a gallium dangling bond back-bonded to three nitrogen atoms near the interface of Si3N4 on polar GaN faces (0.6 Å into the GaN from interface 1, the Ga face, (0001), of GaN against Si3N4, total charge +1, reaction: Ga-H + H on an anion → bare Ga + H2) was studied in HSE06 (remark: one path at one site in one model; not checked against measurements), where its initial state energy (EIS) with respect to the isolated neutral DB, gaseous H2 and a hole at the GaN valence band edge equals -3.53 eV, its activated-complex energy relative to an isolated uncharged dangling bond, H2 in vacuum and a hole at the GaN valence-band top equals -2.17 eV and its energy of the final configuration relative to an isolated uncharged dangling bond, H2 in vacuum and a hole at the valence-band maximum of GaN equals -2.53 eV.